First-principles data

Crystal & Space group & Case & Method & Result & experiment \\
\hline
cesium gold iodide (Cs₃Au₂I) & P4/mmm, #123 & V_Au×, 24 atoms/cell & r2SCAN meta-GGA & largest displacement magnitude among host-lattice atoms 0.092 Å & - \\
copper indium disulfide (100) surface & Pnma, #62 & 19.2 Å slab & PBEsol+D3 & electron affinity χ 5.0 eV & CuInS2 (chalcopyrite, I-42d): electron affinity 4.04 eV \\